Calculated properties

TlAc$_3$O$_6$ (Cmc2$_1$) by G0W0@r2SCAN → smallest direct quasiparticle gap from G0W0 on top of r2SCAN 3.46 eV, energy of the minimum direct gap above E$_g$ in r²SCAN-based G₀W₀ 0.09 eV
corundum-type Mg$_4$Ta$_2$O$_9$, start: r²SCAN by G0W0@r2SCAN → smallest direct quasiparticle gap from G0W0 on top of r2SCAN 7.00 eV, energy of the minimum direct gap above E$_g$ in r²SCAN-based G₀W₀ 0.00 eV
Ga$_3$O$_3$N (R$\bar{3}$m), start: r²SCAN by G0W0@r2SCAN → smallest direct quasiparticle gap from G0W0 on top of r2SCAN 3.93 eV, energy of the minimum direct gap above E$_g$ in r²SCAN-based G₀W₀ 0.00 eV
Lu$_2$MgS$_4$ (Pnma), start: r²SCAN by G0W0@r2SCAN → smallest direct quasiparticle gap from G0W0 on top of r2SCAN 3.50 eV, energy of the minimum direct gap above E$_g$ in r²SCAN-based G₀W₀ 0.07 eV
As$_2$TeSe$_2$ (C2/m), start: r²SCAN by G0W0@r2SCAN → smallest direct quasiparticle gap from G0W0 on top of r2SCAN 1.33 eV, energy of the minimum direct gap above E$_g$ in r²SCAN-based G₀W₀ 0.17 eV
InAl$_2$As$_3$ (Cc), start: r²SCAN by G0W0@r2SCAN → smallest direct quasiparticle gap from G0W0 on top of r2SCAN 2.25 eV, energy of the minimum direct gap above E$_g$ in r²SCAN-based G₀W₀ 0.00 eV
Al$_2$Ge$_2$O$_7$ (C2/c), start: r²SCAN by G0W0@r2SCAN → smallest direct quasiparticle gap from G0W0 on top of r2SCAN 7.01 eV, energy of the minimum direct gap above E$_g$ in r²SCAN-based G₀W₀ 0.00 eV
TiNbSbO$_6$ (P$\bar{1}$), start: r²SCAN by G0W0@r2SCAN → smallest direct quasiparticle gap from G0W0 on top of r2SCAN 3.93 eV, energy of the minimum direct gap above E$_g$ in r²SCAN-based G₀W₀ 0.00 eV